Computed values

cubic NiAgIn₂ (space group Fm3̄m) by PET-OMat-S (machine-learned potential) → Voigt–Reuss–Hill shear modulus 15.55 GPa, Young's modulus (Voigt–Reuss–Hill average) 43.81 GPa, c11 103.9 GPa, c12 63.41 GPa, c13 73.35 GPa, c33 93.90 GPa